Simulation summary

compound; space group; case; functional; result
Rb2HgF4 (rubidium mercury fluoride); I4/mmm; -; r2SCAN0; theoretical band gap 4.74 eV
BiCuPtS2; Cmc21; (021) surface; r²SCAN; specific surface energy 0.49 J m⁻²
RbNaO; P4/nmm; -; r2SCAN+rVV10; ΔEf -1.27 eV per atom
UFe2Ge2; I4/mmm; -; r²SCAN; "mass per unit volume 9.68 g/cm³; E_compound − E_competing phases -22 meV per atom; atomization energy per atom 4.78 eV per atom; density of states at the Fermi energy 0.59 per eV per atom"